crystal & space group & system & theory & remark & result \\
\hline
trigonal RbLiHgF$_6$ & P312 & neutral Hg$_\text{i}$ defect, vs. pure elements, 27 atoms/cell & optB88-vdW & doubtful: it includes the strain energy of another functional's geometry & formation energy E$_f$ -4.23 eV \\
YGaN2 & P3m1 & - & vdW-DF & - & calculated smallest valence-to-conduction band gap at the same k-point 1.280 eV \\
monoclinic MgMn$_2$Cl$_6$ & C2/m & 2D slab, 1 monolayer & rVV10 & not the ground state & electron affinity 4.72 eV \\
tetragonal KMg$_4$Sb$_3$ & P4/mmm & neutral Sb$_\text{Mg}$ defect, vs. pure elements, 32 atoms/cell & PET-OMat-S (machine-learned potential) & - & formation energy E$_f$ 1.77 eV \\
Ta2NbCo9 & R-3m & (0001) surface, 18.5 Å film & DFT (PBEsol) & - & average nearest-neighbour interatomic distance 2.465 angstrom; vertical distance between the film's topmost and bottommost nuclei 16.42 angstrom; minimum atomic pair distance r$_{min}$ 2.404 angstrom \\
hexagonal Au$_2$Sn$_3$ & P6$_3$/mmc & - & hybrid DFT (HSE06) & doubtful: it includes the strain energy of another functional's geometry & ΔH$_f$ -0.10 eV atom⁻¹ \\
Ru3Ga2Al & Cmmm & (010) surface, 6.3 Å film & r2SCAN+SOC & - & electron work function 4.64 eV \\
(010)-oriented orthorhombic BaRu$_2$O$_6$ surface & Pbam & 10.1 Å thick film & hybrid DFT (HSE06) & - & electron work function 5.94 eV \\
trigonal Mg$_3$Nb$_6$O$_{11}$ & P$\bar{3}$m1 & Si$_\text{O}$ defect (next to 1 Mg and 3 Nb), 1/22 substitution & DFT (PBEsol) & - & substitution energy E$_{sub}$ 7.36 eV \\
In2GaP2Sb & Cm & - & hybrid DFT (HSE06) & - & ΔH$_f$ -0.28 eV atom⁻¹ \\
trigonal Sr$_3$Al$_2$MoO$_9$ & P$\bar{3}$m1 & N$_\text{O}$ defect (next to 1 Al and 1 Mo), doped with 3.7% nitrogen & DFT (r2SCAN) & - & total magnetic moment per cell 1 μ_B; largest atomic spin magnetic moment 0.115 μ_B \\
Ti3SiO & Cmcm & As substituting for Si, 1 in 6 & DFT (PBEsol) & - & substitution energy E$_{sub}$ -0.23 eV \\